La3CuSiSe7 (space group P6_3, No. 173), Zr_La by r2SCAN+rVV10 with HSE06 band edges -> number of unpaired electrons per defect of charge +1 0.00, number of unpaired electrons per defect of charge 0 1
CaSc2O4 (space group Cmcm, No. 63), Sc_i by r2SCAN with HSE06 band edges (remark: further charges may be stable) -> number of unpaired electrons per defect of charge +3 0.00, number of unpaired electrons per defect of charge +2 1
CsMgH3 (space group R-3m, No. 166), V_Cs, 3a position with (x, y, z) = (0, 0, 0) by r2SCAN with HSE06 band edges (remark: further charges may be stable) -> number of unpaired electrons per defect of charge 0 1, number of unpaired electrons per defect of charge -1 0.00
Ag2MgGeS4 (space group I-4, No. 82), Ag_Mg by r2SCAN with HSE06 band edges (remark: further charges may be stable) -> number of unpaired electrons per defect of charge 0 1, number of unpaired electrons per defect of charge -1 0.00